Computed values

[PBEsol on HSE06 geometries] anatase TiO2 (space group #141), interstitial hydrogen atom next to nitrogen on the oxygen site, charge +1, spin 1/2, about Cs symmetry, nucleus: O with 3 Ti at 1.94 to 1.96 Å, 2.9 Å from the atom with the most spin, mean of 2 alike (remark: this charge is never the stable one): Fermi contact hyperfine coupling a_iso of ¹⁷O = -4.54 MHz, anisotropic ¹⁷O hyperfine coupling constant b (A∥ = a + 2b) = -6.08 MHz, ¹⁷O nuclear quadrupole coupling e²Qq/h = -0.95 MHz, atomic spin population (Voronoi partitioning) = 0.038 electrons
[r²SCAN on HSE06 geometries] InGaZnO4 (space group P2/m), Si on Ga's site next to interstitial O, Ga and Zn ordered in rows, charge 0, spin 1/2, about C1 symmetry, nucleus: O with 1 Si at 1.70 Å and 1 Zn at 1.93 Å, part of the defect and with the most spin (remark: this charge is never the stable one; in a test radical the isotropic part was over 25% off the all-electron value): Fermi contact hyperfine coupling a_iso of ¹⁷O = -79.2 MHz, anisotropic ¹⁷O hyperfine coupling constant b (A∥ = a + 2b) = -83.7 MHz
[r²SCAN on HSE06 geometries] monoclinic ZrO2 (space group P21/c), interstitial Zr, charge +1, spin 1/2, about C1 symmetry, nucleus: O with 4 Zr at 2.13 to 2.26 Å, 4.7 Å from the atom with the most spin (remark: in a test radical the isotropic part was over 25% off the all-electron value): Fermi contact hyperfine coupling a_iso of ¹⁷O = -6.44 MHz, anisotropic ¹⁷O hyperfine coupling constant b (A∥ = a + 2b) = -2.14 MHz
[DFT-HSE06] rutile GeO2, interstitial hydrogen atom next to nitrogen on the oxygen site, charge +1, spin 1/2, about Cs symmetry, nucleus: O with 3 Ge at 1.88 to 1.91 Å, 2.69 Å from the atom with the most spin, mean of 2 alike: Fermi contact hyperfine coupling a_iso of ¹⁷O = -1.65 MHz, anisotropic ¹⁷O hyperfine coupling constant b (A∥ = a + 2b) = -2.39 MHz, ¹⁷O nuclear quadrupole coupling e²Qq/h = 7.73 MHz, electric field gradient asymmetry parameter = 0.09, atomic spin population (Voronoi partitioning) = 0.010 electrons, local p-channel spin population (PAW-sphere projection) = 0.009 electrons
[PBEsol on HSE06 geometries] α-quartz SiO2 (space group P3221), B on Si's site next to P on Si's site, charge +1, spin 1/2, about C1 symmetry, nucleus: O with 2 Si at 1.61 to 1.62 Å, 4.47 Å from the atom with the most spin: Fermi contact hyperfine coupling a_iso of ¹⁷O = -3.97 MHz, anisotropic ¹⁷O hyperfine coupling constant b (A∥ = a + 2b) = -5.73 MHz, ¹⁷O nuclear quadrupole coupling e²Qq/h = -4.98 MHz, atomic spin population (Voronoi partitioning) = 0.035 electrons
[DFT-HSE06] α-Al2O3, phosphorus on the oxygen site, charge 0, spin 1/2, about C2 symmetry, nucleus: O with 4 Al at 1.81 to 2.12 Å, 2.79 Å from the atom with the most spin, mean of 2 alike: Fermi contact hyperfine coupling a_iso of ¹⁷O = -6.23 MHz, anisotropic ¹⁷O hyperfine coupling constant b (A∥ = a + 2b) = -1.91 MHz, ¹⁷O nuclear quadrupole coupling e²Qq/h = 2.25 MHz, electric field gradient asymmetry parameter = 0.74, atomic spin population (Voronoi partitioning) = 0.010 electrons, spin-up minus spin-down s occupation in the atom's PAW sphere = 0.001 electrons
[PBEsol on HSE06 geometries] monoclinic HfO2, oxygen–hafnium divacancy, charge -3, spin 1/2, on the O site with 3 Hf at a mean 2.08 Å, about C1 symmetry, nucleus: O with 4 Hf at 2.12 to 2.26 Å, 4.88 Å from the atom with the most spin: Fermi contact hyperfine coupling a_iso of ¹⁷O = -8.37 MHz, anisotropic ¹⁷O hyperfine coupling constant b (A∥ = a + 2b) = -1.17 MHz, atomic spin population (Voronoi partitioning) = 0.011 electrons
[PBEsol on HSE06 geometries] sinoite (Si2N2O), antisite nitrogen on the oxygen sublattice, charge +1, spin 1, about Cs symmetry, nucleus: O with 2 Si at 1.62 to 1.63 Å, 5.18 Å from the atom with the most spin, mean of 2 alike (remark: HSE06, which gave the structure, may spread the hole too far): Fermi contact hyperfine coupling a_iso of ¹⁷O = -2.11 MHz, anisotropic ¹⁷O hyperfine coupling constant b (A∥ = a + 2b) = -0.58 MHz, ¹⁷O nuclear quadrupole coupling e²Qq/h = -4.97 MHz, atomic spin population (Voronoi partitioning) = 0.007 electrons
[r²SCAN on HSE06 geometries] β-Ga2O3 (space group #12), manganese on the gallium site, charge +1, spin 3/2, on the Ga site with 6 O at a mean 2.00 Å, about Cs symmetry, nucleus: O with 2 Ga at 1.87 Å and 1 Mn at 1.89 Å, 1.89 Å from the atom with the most spin (remark: in a test radical the isotropic part was over 25% off the all-electron value): Fermi contact hyperfine coupling a_iso of ¹⁷O = -1.45 MHz, anisotropic ¹⁷O hyperfine coupling constant b (A∥ = a + 2b) = 2.47 MHz
[PBEsol on HSE06 geometries] bixbyite In2O3 (space group #206), interstitial hydrogen atom next to an interstitial fluorine atom, charge +1, spin 1/2, about C1 symmetry, nucleus: O with 4 In at 2.22 to 2.27 Å and 1 O at 2.45 Å, with the most spin (remark: the defect's images may have set the spin's place): Fermi contact hyperfine coupling a_iso of ¹⁷O = -14.9 MHz, anisotropic ¹⁷O hyperfine coupling constant b (A∥ = a + 2b) = -49.0 MHz, ¹⁷O nuclear quadrupole coupling e²Qq/h = -5.52 MHz, atomic spin population (Voronoi partitioning) = 0.315 electrons
[r²SCAN on HSE06 geometries] tetragonal SrTiO3 (space group #140), copper on the titanium site, charge -2, spin 1/2, about C1 symmetry, nucleus: O with 1 Ti at 1.81 Å, 1 Cu at 2.10 Å and 4 Sr at 2.59 to 2.87 Å, 2.1 Å from the atom with the most spin, mean of 2 alike (remark: some of the distortion may be the host's own; in a test radical the isotropic part was over 25% off the all-electron value): Fermi contact hyperfine coupling a_iso of ¹⁷O = -8.67 MHz, anisotropic ¹⁷O hyperfine coupling constant b (A∥ = a + 2b) = -3.41 MHz
[DD-PBE0 on HSE06 geometries] wurtzite ZnO, selenium on the oxygen site, charge +1, spin 1/2, about C1 symmetry, nucleus: O with 4 Zn at 1.95 to 1.99 Å, 3.27 Å from the atom with the most spin: Fermi contact hyperfine coupling a_iso of ¹⁷O = -12.6 MHz, anisotropic ¹⁷O hyperfine coupling constant b (A∥ = a + 2b) = -11.1 MHz, ¹⁷O nuclear quadrupole coupling e²Qq/h = 0.74 MHz, atomic spin population (Voronoi partitioning) = 0.066 electrons
[PBEsol on HSE06 geometries] HfZrO4 (space group #7), iron on the hafnium site, polar orthorhombic phase, Hf and Zr in alternate (001) planes, charge -1, spin 5/2, about C1 symmetry, nucleus: O with 1 Fe at 1.97 Å, 1 Hf at 2.14 Å and 1 Zr at 2.14 Å, 1.97 Å from the atom with the most spin: Fermi contact hyperfine coupling a_iso of ¹⁷O = -10.9 MHz, anisotropic ¹⁷O hyperfine coupling constant b (A∥ = a + 2b) = -1.77 MHz, ¹⁷O nuclear quadrupole coupling e²Qq/h = 1.76 MHz, atomic spin population (Voronoi partitioning) = 0.185 electrons
[r²SCAN on HSE06 geometries] periclase (MgO), carbon on the oxygen site, charge +3, spin 1/2, about Cs symmetry, nucleus: O with 6 Mg at 1.90 to 2.20 Å, 3.09 Å from the atom with the most spin, mean of 2 alike (remark: this charge is never the stable one; in a test radical the isotropic part was over 25% off the all-electron value): Fermi contact hyperfine coupling a_iso of ¹⁷O = -2.78 MHz, anisotropic ¹⁷O hyperfine coupling constant b (A∥ = a + 2b) = -1.57 MHz